Formula; Theory; Remark; Activation barrier from the separately adsorbed reactants [eV]
bimolecular surface reaction of Zn(C2H5)2 and MoO2F2 adsorbates to Zn(C2H5)2F and MoO2F adsorbates on the (110) face of molybdenum; optB88-vdW//rev-vdW-DF2; "the same calculation in rev-vdW-DF2 missed its lab check; a lower path, on which other bonds change too, may exist; only an estimate, as no saddle converged"; 0.64
step in which adsorbed C2H5 and adsorbed O react to give adsorbed C2H4 and adsorbed OH on Ru(10-11); RPBE//rev-vdW-DF2; a lower path, on which other bonds change too, may exist; 1.37